| Formula | Symmetry | System | Method | Remark | Result |
|---|---|---|---|---|---|
| GaIn2AsSb2 | P3m1 | - | GGA-PBE | - | elastic constant C44 20.98 GPa; Poisson's ratio (Hill average) 0.271; Vickers hardness (empirical estimate) 3.441 GPa; longitudinal speed of sound in a polycrystal 3.689 km/s; transverse speed of sound in a polycrystal 2.066 km/s; elastic Debye temperature 215.6 K |
| KLaSn2O6 | Pmm2 | - | r2SCAN meta-GGA | - | formation energy -2.37 eV per atom |
| double perovskite Sr2ZnMoO6 | I4/m | - | DFT-LDA | doubtful: it includes the strain energy of another functional's geometry | formation energy -2.72 eV per atom |
| antifluorite Mg2Pb | - | -1.5% uniaxial strain along [001] | GGA-PBEsol | - | theoretical band gap 0.00 eV |